First-principles data

Q: What does r²SCAN give for BeLiKO₂ (C2/c)?
A: The heat of formation is -2.19 eV per atom.

Task: estimate the r²SCAN result for ordered TaSe₀.₅S₁.₅ (P-3m1).
Answer: heat of formation -1.11 eV per atom